With r2SCAN, we obtain for Y6Ni2Ir (Immm) an absorption of a small sphere in water (400 to 700 nm) of 16 μm²/μm³ and an absorption of a small sphere in water (700 to 1350 nm) of 5.3 μm²/μm³.
With r2SCAN, we obtain for tetragonal intermetallic SrRhPtSn2 (P4/nmm) a states at Fermi level with spin-orbit coupling of 0.41 per eV per atom.
Calculations on monoclinic strontium manganese oxide SrMn3O6 (Cc) with r2SCAN+U yield a nearest neighbours (Mn–O) of 1.86 Å and a nearest neighbours (Sr–O) of 2.51 Å.
With r2SCAN shifted to the HSE06 gap, we obtain for Li3ClF2 (Immm) a refractive index at long wavelengths of 1.55, an electronic permittivity of 2.39, a refractive index at 589 nm of 1.56, a birefringence at long wavelengths of 0.027, a birefringence at 589 nm of 0.028 and a Abbe number of 68.
With r2SCAN, we obtain for hexagonal Ti6BSe2 (P-62m) a formation energy of -0.82 eV per atom.
With r2SCAN, we obtain for tetragonal intermetallic Mo2Co (I4/mcm) (remark: With all its spins parallel, the crystal lies 12 meV per spin above this order in r2SCAN, which is far less than in the model. So its spins don't follow the model, and none of these values can be relied on) a Neel temperature of 180 K, a mean field temperature of 304 K, a Curie Weiss temperature of -110 K, a magnon bandwidth of 228 meV, a fastest magnon speed of 76 km/s and a slowest magnon speed of 34 km/s.
Calculations on orthorhombic uranium rhodium germanide URhGe2 (Immm) with r2SCAN yield an electrons per atom (filled shells, Ge 4s) of 1.3, a band centre from the Fermi level (filled shells, Ge 4s) of -8.87 eV, an electrons per atom (filled shells, Ge 4p) of 2.6 and a band centre from the Fermi level (filled shells, Ge 4p) of -3.19 eV.
With r2SCAN, we obtain for Mn2SiSe4 (Pnma) a field gradient Vzz (Si) of -0.59 ×10²¹ V/m² and a field gradient's asymmetry (Si) of 0.25.
With r2SCAN, we obtain for tetragonal intermetallic NiCu (I4_1/amd) a resistivity times mean free path along worst axis of 9.61 ×10⁻¹⁶ Ω m² and a spin polarisation of current of 65 %.
Calculations on trigonal intermetallic NbWMn4 (P-3m1) with r2SCAN yield a plasma frequency of 1.53 eV, a rms Fermi velocity of 1.31 ×10⁵ m/s, a resistivity times mean free path of 29.9 ×10⁻¹⁶ Ω m², a lowest plasma frequency of 1.29 eV, a highest plasma frequency of 1.93 eV and a resistivity times mean free path along best axis of 20.6 ×10⁻¹⁶ Ω m².
Calculations on orthorhombic potassium manganese sulfide K2MnS3 (Cmcm) with HSE06 yield a computed band gap of 0.00 eV.
With r2SCAN+rVV10, we obtain for Mn2CrVTe6 (R3) a volume of 25.5 Å³ per atom.
Calculations on tetragonal barium palladium copper germanide Ba2Pd4CuGe3 (P-4m2) with r2SCAN yield a quadrupole coupling size (Cu) of 12.6 MHz and a highest NQR line (Cu) of 6.31 MHz.
With r2SCAN, we obtain for hexagonal intermetallic SrSc5In3 (P6_3/mcm) a shear modulus of 37.7 GPa, a Young's modulus of 93.0 GPa, a Poisson ratio of 0.23, a density of 4.87 g/cm³, a hydrostatic bulk modulus of 57.4 GPa and a universal anisotropy index of 0.07.
Calculations on monoclinic barium chromium zirconium oxide Ba3CrZr2O9 (C2/m) with r2SCAN+U yield a volume of 13.8 Å³ per atom.
With r2SCAN+rVV10, we obtain for monoclinic thallium barium technetium bromide Tl2BaTcBr8 (P2/m) a formation energy of -1.13 eV per atom.
With r2SCAN, we obtain for orthorhombic diniobium nitride (Nb2N) (Pnnm) an interband ε2 (0.5 eV) of 41, an interband ε2 (0.75 eV) of 34, an interband ε2 (1 eV) of 26, an interband ε2 (1.25 eV) of 28, an interband ε2 (1.5 eV) of 26 and an interband ε2 (2 eV) of 20.
With r2SCAN, we obtain for YRu2SiP (I4mm) a reflectance (450 nm) of 38 %, a reflectance (550 nm) of 44 %, a reflectance (633 nm) of 44 % and a reflectance (650 nm) of 45 %.
With r2SCAN, we obtain for trigonal lithium barium phosphate (LiBaPO4) (P31c) an electron effective mass of 0.59 electron masses.
With r2SCAN+rVV10, we obtain for triclinic intermetallic K6InBi3 (P-1) a mean Bader basin volume (K) of 26.6 Å³, a mean Bader basin volume (In) of 37.8 Å³ and a mean Bader basin volume (Bi) of 72.0 Å³.
With r2SCAN+U, we obtain for monoclinic Mn6O11F (C2) a plasma frequency of 1.92 eV, a rms Fermi velocity of 3.48 ×10⁵ m/s, a resistivity times mean free path of 48.8 ×10⁻¹⁶ Ω m², a lowest plasma frequency of 1.25 eV, a highest plasma frequency of 2.48 eV and a resistivity times mean free path along best axis of 32.7 ×10⁻¹⁶ Ω m².
Calculations on SrPdAgAs2 (P4/nmm) with r2SCAN yield an interband ε2 (3 eV) of 7.4 and an interband ε2 (5 eV) of 6.9.
Calculations on triclinic FeMg3Ca4Si8O24 (P1) with r2SCAN+U yield a distance to the next valence band of its spin of 2.39 eV and a distance to the valence top of the other spin of 1.33 eV.
With r2SCAN, we obtain for rhombohedral intermetallic SrAu9Bi2 (R-3m) a field gradient Vzz (Sr) of 3.94 ×10²¹ V/m², a field gradient's asymmetry (Sr) of 0.00, a quadrupole coupling size (Sr) of 29.1 MHz, a highest NQR line (Sr) of 4.85 MHz, a field gradient Vzz (Bi) of -10.3 ×10²¹ V/m² and a field gradient's asymmetry (Bi) of 0.00.